DFT results

r2SCAN + harmonic transition-state theory predicts that migration of the H interstitial in CoSi (P2_13) (quantum tunnelling not included) (remark: not checked against measurements; one hop wasn't confirmed by a DFT saddle, so a barrier may be higher) has a diffusion isotope effect DD/DH (T = 100 °C) of 0.92, a diffusion isotope effect DD/DH (T = 400 °C) of 0.81 and a diffusion isotope effect DD/DH (T = 800 °C) of 0.75.